First-principles data

[r2SCAN+rVV10 with HSE06 band edges] BiSbTe3 [P2/m], Sn on Sb's site, an ordered alloy (remark: this method missed its lab check): highest thermodynamically stable charge state = 0.00 e, lowest thermodynamically stable charge state = -1 e
[r2SCAN+rVV10] pristine Ru(0001) slab, band of the C-H stretch of CH3 bonded to N (the 3rd highest in wavenumber of 5 such; one mode per cell) at the reacting site after the step Hf(NMe2)4 → Hf(NMe2)3* + NMe2*, simulation cell of 1.0 nm² (remark: not checked against measurements; the product may have lower forms): infrared band strength per cell for out-of-plane polarisation = 0.6 km/mol
[r2SCAN+rVV10//rev-vdW-DF2] reaction 2 MoF5(g) + 10/3 (CH3)2NNH2(g) → Mo2N(s) + 10/3 CH3NCH2(g) + 7/6 N2(g) + 10 HF(g) (remark: this method missed its lab check, putting depositions too far uphill): ZPE-uncorrected reaction energy (electronic energies only) = 3.04 eV, reaction free energy at 200 °C with each gas at 1 bar = -3.65 eV, reaction free energy at 300 °C with each gas at 1 bar = -4.89 eV, reaction free energy at 400 °C with each gas at 1 bar = -6.15 eV
[PBEsol] Ta diffusion along the coincidence interface of Cu(111) with Si-terminated 3C-SiC(111), 13:9 lattice match, 13.9° rotation, strains of -1.4% and -1.4% in SiC (remark: the same calculation in r2SCAN missed its lab check; an idealized interface): activation energy Q for diffusion parallel to [-101], incl. any defect formation = 3.06 eV, activation energy Q for diffusion parallel to [1-21], incl. any defect formation = 3.06 eV, activation energy difference relative to bulk diffusion, along the easiest direction = 1.09 eV, activation energy in the easiest direction minus the bulk value, plus the segregation energy = 0.06 eV